Hf<sub>2</sub>Zr<sub>2</sub>CN<sub>3</sub> in No. 25
functional: PBEsol
formation energy: -1.71 eV per atom

KAgO2 in C2/c, +0.5% biaxial strain in the (001) plane
functional: DD-r²SCANH
theoretical smallest direct gap: 4.311 eV